Calculated properties

When monoclinic OsRb2O2F4 (C2/m) (+1.5% shear strain between [010] and [100]) is calculated with r2SCAN, the E_strain is 0.193 meV per atom and the shearing stress (τ) is 0.252 GPa.